Ca₂PAt [No. 166] / r²SCAN / highest zone-centre vibration of the computed cell: 271.3 cm⁻¹
BaSrHfPtO₆ [No. 8] / r2SCAN+D3(BJ)-ATM / highest zone-centre vibration of the computed cell: 819.5 cm⁻¹ / energy of mixing from Sr2HfPtO6 and Ba2HfPtO6 in the C2/m structure: 11.90 meV/atom
BaAsO₃ [No. 225] / HSE / highest zone-centre vibration of the computed cell: 629.5 cm⁻¹
Na₂CdPbO₄ [No. 121] / MACE-MPA-0 (machine-learned potential) / highest zone-centre vibration of the computed cell: 525.6 cm⁻¹
SnPbO₃ [No. 146] / r²SCAN / highest zone-centre vibration of the computed cell: 618.1 cm⁻¹
Cu₂AgSbTe₄ [No. 12] / MACE-MPA-0 (machine-learned potential) / highest zone-centre vibration of the computed cell: 188.9 cm⁻¹
Rb₃Au₂I [No. 71] / GGA-PBEsol / highest zone-centre vibration of the computed cell: 97.55 cm⁻¹
BaSr2Al2MoO9 [P-3m1] / r2SCAN+D3(BJ)-ATM / highest zone-centre vibration of the computed cell: 796.4 cm⁻¹ / energy of mixing from Sr3Al2MoO9 and Ba3Al2MoO9 in the P-3m1 structure: 10.11 meV/atom
B8 magnesium monoxide / r²SCAN / highest zone-centre vibration of the computed cell: 654.2 cm⁻¹
RuGa₃ [No. 136] / HSE / highest zone-centre vibration of the computed cell: 315.8 cm⁻¹
PbMg₃TeSSe₂ [No. 8] / GGA-PBEsol / highest zone-centre vibration of the computed cell: 321.6 cm⁻¹
KRhTeSe [R3m] / r²SCAN / highest zone-centre vibration of the computed cell: 214.5 cm⁻¹ / energy of mixing from KRhSe2 and KRhTe2 in the R-3m structure: 5.010 meV/atom